Y2AlSi (Pmc21)
functional: r²SCAN
ρλ product along the least favorable axis: 179 ×10⁻¹⁶ Ω m²

RaTi(AsO4)2 (C2/m)
functional: r²SCAN
electric field gradient (EFG) V_zz at arsenic nuclei: -6.02 ×10²¹ V/m²
quadrupole asymmetry parameter for arsenic: 0.05
magnitude of the As quadrupole coupling constant: 45.2 MHz
highest nuclear quadrupole resonance frequency of arsenic: 22.6 MHz

cubic perovskite caesium manganese chloride
functional: r2SCAN+U+rVV10
Cs 5p orbital occupancy per atom: 6.0
occupied Cs 5p band center relative to the valence band maximum: -5.98 eV
Mn 3d orbital occupancy per atom: 5.2
occupied Mn 3d band center relative to the valence band maximum: -2.40 eV
Cl 3p orbital occupancy per atom: 5.7
occupied Cl 3p band center relative to the valence band maximum: -1.60 eV

rhombohedral Ga4Ir2RhSr (R-3m, No. 166)
functional: r²SCAN
remark: metallic, and in good metals electrons carry most of the heat
bulk/shear modulus ratio: 1.92
longitudinal speed of sound: 4.25 km/s
transverse sound velocity: 2.36 km/s
Debye sound velocity v_D: 2.63 km/s
θ_D: 300 K
κ_L,min: 0.73 W/m-K

Ba2NdMoO6 (P-1)
functional: HSE
remark: 4f moments left out
magnitude of the largest Mo magnetic moment within atomic spheres: 0.50 Bohr magnetons

orthorhombic BiLiOS (Pca2_1, No. 29)
functional: r2SCAN+rVV10
ΔE_hull: 55 meV atom⁻¹
cohesive energy: 3.76 eV per atom
density: 5.92 g/cm3
DFT+SOC formation energy: -1.154 eV per atom

hexagonal PdBaAs (P6_3/mmc, No. 194)
functional: r2SCAN+rVV10
theoretical E_gap: 0.00 eV

cubic ZrHfSrBaO6 (F-43m, No. 216)
functional: r²SCAN
mean Bader charge on barium atoms: 1.57 e
mean Bader charge on strontium atoms: 1.65 e
mean Bader charge on hafnium atoms: 2.68 e
mean Bader charge on zirconium atoms: 2.65 e
mean Bader charge on oxygen atoms: -1.43 e

LiSrWF8 (I-4)
functional: r2SCAN+U
elastic tensor component C16: -14.1 GPa

high-temperature cubic SnNi3
functional: r²SCAN
mean Bader charge on nickel atoms: -0.17 e
mean Bader charge on tin atoms: 0.50 e

Cu15Al4Sn (P4/mmm)
functional: r²SCAN
Cu 3d orbital occupancy per atom: 9.7
centre of gravity of the occupied Cu 3d states with respect to the Fermi energy: -3.52 eV
Al 3p orbital occupancy per atom: 2.7
centre of gravity of the occupied Al 3p states with respect to the Fermi energy: -4.12 eV
Sn 5s orbital occupancy per atom: 1.5
centre of gravity of the occupied Sn 5s states with respect to the Fermi energy: -8.30 eV

tetragonal InPtSb (P4/nmm, No. 129), 121Sb Mössbauer effect
functional: r²SCAN
isomer shift at Sb nuclei (InSb standard): -2.12 mm/s
quadrupole coupling eQV_zz at the Sb site: 2.18 mm/s
electric field gradient (EFG) V_zz at antimony nuclei: -4.96 ×10²¹ V/m²
quadrupole asymmetry parameter for antimony: 0.00

tetragonal AlMg2NaS4 (I-42m, No. 121)
functional: r²SCAN
theoretical smallest direct gap: 4.12 eV

IrPTe (Pca21)
functional: r2SCAN shifted to the HSE06 gap
refractive index at 589 nm for light polarized along a: 4.55
real part of the refractive index for E ∥ b at 589 nm: 5.02
real part of the refractive index for E ∥ c at 589 nm: 4.45

trigonal C6H6IN (P3_2, No. 145)
functional: r2SCAN+rVV10
density of states effective mass for electrons: 5.2 mₑ
electron effective density of states (Nc) at room temperature: 3e+20 cm⁻³
E_CB2 − E_CB1: 0.00 eV
valence-band hole effective mass: 3.9 mₑ
m*_DOS,h: 7.6 mₑ
N_V (300 K): 5.3e+20 cm⁻³

SnSbTe2 (P4/mmm), 119Sn Mössbauer spectrum
functional: r2SCAN+rVV10
Sn IS vs. CaSnO3 or SnO2: 3.40 mm/s
Mössbauer quadrupole splitting of tin: -0.03 mm/s
electric field gradient (EFG) V_zz at tin nuclei: 0.41 ×10²¹ V/m²
quadrupole asymmetry parameter for tin: 0.00

rhombohedral Al7Pd2La3 (R-3m, No. 166)
functional: r²SCAN
reflectivity for light of wavelength 450 nm: 61 %
reflectivity for light of wavelength 550 nm: 58 %
reflectivity for light of wavelength 633 nm: 59 %
reflectivity for light of wavelength 650 nm: 58 %

C5H12N2O (P21/c)
functional: r2SCAN+rVV10
E_form: -0.32 eV per atom

tetragonal GaRu4Y5 (P4/mmm, No. 123)
functional: r²SCAN
closest Y–Ru contact distance: 2.90 Å
closest Y–Ga contact distance: 3.08 Å

tetragonal Ga2RhZr2 (P4/mbm, No. 127)
functional: r²SCAN
interband ε_2 at 0.5 eV: 34
interband ε_2 at 0.75 eV: 30
interband ε_2 at 1 eV: 28
interband ε_2 at 1.25 eV: 28
interband ε_2 at 1.5 eV: 21
interband ε_2 at 2 eV: 21

K2GaAs2 (P21/c)
functional: r2SCAN+rVV10
density of states effective mass for electrons: 1.9 mₑ
electron effective density of states (Nc) at room temperature: 6.7e+19 cm⁻³
E_CB2 − E_CB1: 0.00 eV
valence-band hole effective mass: 2.1 mₑ
m*_DOS,h: 2.6 mₑ
N_V (300 K): 1.1e+20 cm⁻³

trigonal nickel diselenide (NiSe2) (P-3m1, No. 164)
functional: r2SCAN+rVV10
interband ε_2 at 3 eV: 7.7
interband ε_2 at 5 eV: 4.6

trigonal Al2Ga4O9 (P-3c1, No. 165)
functional: r²SCAN
K_0: 242 GPa

tetragonal NiFeZrSi2 (I-4m2, No. 119)
functional: HSE
theoretical E_gap: 0.00 eV

trigonal Be8PtV3 (P3m1, No. 156)
functional: r²SCAN
density of states at the Fermi level: 0.34 per eV per atom

Ge3AsP2 (C2/m)
functional: r2SCAN+rVV10
occupied As 4p band center relative to the valence band maximum: -3.39 eV
P 3p orbital occupancy per atom: 3.5
occupied P 3p band center relative to the valence band maximum: -3.70 eV

orthorhombic BiSr2Sb2 (Immm, No. 71)
functional: r2SCAN+rVV10
shear elastic modulus: 21.7 GPa
modulus of elasticity: 55.8 GPa
Poisson coefficient: 0.28
density: 6.29 g/cm3
hydrostatic bulk modulus: 42.8 GPa
universal anisotropy index (5G_V/G_R + K_V/K_R − 6): 0.79

C20H26MnN4O12S2 (P-1)
functional: r2SCAN+rVV10
magnetization: 0.10 T

monoclinic Ga2CoNa2O6 (C2/m, No. 12)
functional: HSE
theoretical smallest direct gap: 3.11 eV

hexagonal Ga3RhCa3Ge2 (P-62m, No. 189)
functional: r²SCAN
K_0: 70 GPa

tetragonal lead monotelluride (PbTe) (I4/mmm, No. 139)
functional: r2SCAN+rVV10 shifted to the HSE06 gap
theoretical absorption onset energy minus bandgap: 1.30 eV
direct absorption onset at α = 10 μm⁻¹: 1.93 eV
maximum theoretical PV efficiency for a 0.5-micrometer-thick absorber (direct absorption only): 4.2 %

monoclinic RhNaK2Br6 (P2_1/c, No. 14)
functional: r2SCAN+rVV10
K 3p orbital occupancy per atom: 6.0
occupied K 3p band center relative to the valence band maximum: -12.28 eV
Rh 4d orbital occupancy per atom: 7.8
occupied Rh 4d band center relative to the valence band maximum: -1.88 eV
Br 4p orbital occupancy per atom: 5.5
occupied Br 4p band center relative to the valence band maximum: -1.91 eV